{"formula": "quartz (SiO2)", "sg": "#154", "case": "F_{O}-B_{Si} pair, charge -1, spin 1/2, about C1 symmetry, nucleus: O with 2 Si at 1.59 to 1.65 Å, 1.65 Å from the atom with the most spin", "xc": "PBEsol on HSE06 geometries", "remark": "this charge is never the stable one", "isotropic ¹⁷O hyperfine coupling a [MHz]": -126, "axial ¹⁷O hyperfine coupling b (A∥ = a + 2b) [MHz]": -11.6, "quadrupole coupling eQVzz/h of ¹⁷O [MHz]": -4.91, "net spin on the atom (in its Voronoi cell) [electrons]": 0.091}
{"formula": "baddeleyite-type HfO2", "case": "Ru_{i} defect, charge +3, spin 1/2, about Ci symmetry, nucleus: O with 1 Ru at 2.01 Å and 3 Hf at 2.13 to 2.22 Å, 2.01 Å from the atom with the most spin, mean of 2 alike", "xc": "HSE06 hybrid DFT", "isotropic ¹⁷O hyperfine coupling a [MHz]": -3.08, "axial ¹⁷O hyperfine coupling b (A∥ = a + 2b) [MHz]": -6.78, "quadrupole coupling eQVzz/h of ¹⁷O [MHz]": -4.10, "field-gradient asymmetry η": 0.39, "net spin on the atom (in its Voronoi cell) [electrons]": 0.034, "net p spin on the atom (in its PAW sphere) [electrons]": 0.023}
{"formula": "InGaZnO4", "sg": "P2/m", "case": "Sn on Ga's site next to a vacancy of Ga, Ga and Zn ordered in rows, charge -1, spin 1/2, about C1 symmetry, nucleus: O with 1 Ga at 1.88 Å and 1 Zn at 1.99 Å, with the most spin", "xc": "PBEsol on HSE06 geometries", "remark": "this charge is never the stable one", "isotropic ¹⁷O hyperfine coupling a [MHz]": -19.9, "axial ¹⁷O hyperfine coupling b (A∥ = a + 2b) [MHz]": -73.4, "quadrupole coupling eQVzz/h of ¹⁷O [MHz]": -6.73, "net spin on the atom (in its Voronoi cell) [electrons]": 0.495}
{"formula": "anatase TiO2", "case": "Cu_{Ti} defect, charge +2, spin 5/2, about Cs symmetry, nucleus: O with 1 Cu at 1.96 Å and 2 Ti at 2.10 to 2.32 Å, 1.96 Å from the atom with the most spin", "xc": "r2SCAN on HSE06 geometries", "remark": "a lower, rearranged state exists; in a test radical the isotropic part was over 25% off the all-electron value", "isotropic ¹⁷O hyperfine coupling a [MHz]": -31.2, "axial ¹⁷O hyperfine coupling b (A∥ = a + 2b) [MHz]": -23.0}
{"formula": "alpha-Al2O3", "sg": "R-3c", "case": "Hf on Al's site, charge 0, spin 1/2, about C3 symmetry, nucleus: O with 3 Al at 1.83 to 1.96 Å and 1 Hf at 2.03 Å, 2.03 Å from the atom with the most spin, mean of 3 alike", "xc": "HSE06 hybrid DFT", "isotropic ¹⁷O hyperfine coupling a [MHz]": 1.55, "axial ¹⁷O hyperfine coupling b (A∥ = a + 2b) [MHz]": -3.32, "quadrupole coupling eQVzz/h of ¹⁷O [MHz]": 2.57, "field-gradient asymmetry η": 0.89, "net spin on the atom (in its Voronoi cell) [electrons]": 0.044, "net p spin on the atom (in its PAW sphere) [electrons]": 0.006}
{"formula": "monoclinic ZrO2", "sg": "P21/c", "case": "Ti on Zr's site, charge +2, spin 1, about C1 symmetry, nucleus: O with 1 Ti at 2.17 Å, 2 Zr at 2.19 to 2.20 Å and 3 O at 2.38 to 2.48 Å, 2.47 Å from the atom with the most spin", "xc": "DD-PBE0 on HSE06 geometries", "remark": "a lower, rearranged state exists", "isotropic ¹⁷O hyperfine coupling a [MHz]": -22.5, "axial ¹⁷O hyperfine coupling b (A∥ = a + 2b) [MHz]": -54.8, "quadrupole coupling eQVzz/h of ¹⁷O [MHz]": -12.2, "net spin on the atom (in its Voronoi cell) [electrons]": 0.726}
{"formula": "cubic In2O3", "case": "N_{O} defect, charge 0, spin 1/2, about C1 symmetry, nucleus: O with 4 In at 2.11 to 2.27 Å, 2.88 Å from the atom with the most spin", "xc": "r2SCAN on HSE06 geometries", "remark": "in a test radical the isotropic part was over 25% off the all-electron value", "isotropic ¹⁷O hyperfine coupling a [MHz]": -10.7, "axial ¹⁷O hyperfine coupling b (A∥ = a + 2b) [MHz]": -8.52}